DFT results

Within rev-vdW-DF2, the Cl-transfer step from adsorbed MoOCl3 to the Mo(110) surface, MoOCl3* → MoOCl2* + Cl* (remark: it probably has a faster way to split) is found to have a transition-state Mo–Cl bond length for the bond being broken of 3.12 Å, a magnitude of the TS imaginary frequency with the slab atoms held fixed of 23 cm⁻¹, a net adsorbate charge at the transition state from Bader analysis of -2.08 e and a ΔE_ZPE‡ for the forward reaction of 0.00 eV.